With WC, we obtain for monoclinic AuSnSbTe3 [P21/m] (remark: doubtful: it includes the strain energy of another functional's geometry) a formation energy of -0.11 eV/atom.
Calculations on tetragonal UMn4P2 [P42/mnm] with PBEsol yield a lowest optical phonon at the zone centre (negative if imaginary) of 94.61 cm⁻¹.
Calculations on Cu substituting for Pd in RuPt6Pd [P4/mmm] (1 in 4) with HISS yield a density of states within about 0.4 eV of the Fermi level of 0.802 states/eV per atom.
With HISS, we obtain for the (010) face of monoclinic Cu2GeO3 [Cc] (thickness t = 5.3 Å) a calculated smallest direct gap of 3.065 eV.
With SevenNet-0 (machine-learned potential), we obtain for TiTaNbMo6 [Fmm2] a shear modulus (Hill average) of 29.29 GPa, a Young's modulus (Hill average) of 83.91 GPa, a Poisson's ratio (Hill average) of 0.432, a longitudinal speed of sound in a polycrystal of 4.953 km/s, a transverse speed of sound in a polycrystal of 1.708 km/s and an elastic Debye temperature of 227.1 K.
Calculations on tetragonal Rb2VCl4Br2 [I4/mmm] with PBEsol yield a density of states within about 0.4 eV of the Fermi level of 0.441 states/eV per atom, a spin polarisation near the Fermi level of 99.11 % and a largest spin moment on one atom of 0.979 μB.
With PBEsol, we obtain for a Mn-on-As substitution in tetragonal cadmium diarsenide [I4122] (1 out of 16) a substitution energy of 2.24 eV.
Calculations on a K-on-Ba substitution in cubic Ba3Nb4O12 [Im-3m] (1 out of 6) with HSE06 yield a density of states within about 0.4 eV of the Fermi level of 0.141 states/eV per atom.
Calculations on a N-on-C substitution (site 2 of 3) in tetragonal NbSi4C5 [I-4m2] (1 out of 25) with r²SCAN+SOC yield a density of states within about 0.4 eV of the Fermi level of 0.307 states/eV per atom.
Calculations on the (110) face of tetragonal ordered Mg0.8Zn0.2In [P4/mmm] (thickness t = 4.5 Å) with LDA yield a work function of 4.18 eV.
With PET-OMat-S (machine-learned potential), we obtain for a Ge-on-As substitution in hexagonal Rb2NaAs [P63/mmc] (1 out of 8) a substitution energy of 1.78 eV.
Calculations on monoclinic AgPdAuSn4 [P2/m] with PET-MAD-S 1.6 (machine-learned potential) yield a shear modulus (Hill average) of 19.66 GPa, a Young's modulus (Hill average) of 54.05 GPa, a highest zone-centre vibration of the computed cell of 175.6 cm⁻¹, an energy of mixing from Pd2AuSn4 and Ag2AuSn4 in the R-3m structure of 5.801 meV/atom, a Poisson's ratio (Hill average) of 0.375 and a longitudinal speed of sound in a polycrystal of 3.273 km/s.
With LDA, we obtain for neutral antisite Sc on the Mg sublattice in tetragonal MgSc2InN [P4/mmm] (supercell size: 30 atoms, reference: pure elements) (remark: doubtful: it includes the strain energy of another functional's geometry) a formation energy of -1.51 eV.
Calculations on a N-on-O substitution in cubic CaGd2O4 [Fd-3m] (1 out of 16) with PBEsol (remark: doubtful) yield a calculated widest gap near the Fermi level of 2.535 eV and a calculated gap between filled and empty levels of 0.000 eV.
With PBEsol, we obtain for a neutral Ti-on-Ta antisite (next to 5 Si, 4 Ta and 6 Ti) in Ti5Ta5Si6 [Amm2] (32-atom cell) a density of states within about 0.4 eV of the Fermi level of 0.733 states/eV per atom.
With SevenNet-l3i5 (machine-learned potential), we obtain for a neutral vacancy on the Pd sublattice (site 1 of 2) in tetragonal PtPd3 [I4/mmm] (Pd-rich limit, 32-atom supercell) a formation energy of 1.07 eV.